Simulation summary

RhCl(CO)2* → Rh(CO)2* + Cl* on Al/Rh-terminated RhAl(110) with 4.0 preadsorbed C2H5 per nm², in-plane cell area 1.01 nm²
functional: rev-vdW-DF2
dTS(Rh-Cl), breaking bond: 2.79 Å
imaginary frequency of the transition state (magnitude, rigid slab): 59 cm^-1
Bader charge on the adsorbate in the transition state (net): -1.17 e
zero-point energy contribution to the forward activation barrier: -0.01 eV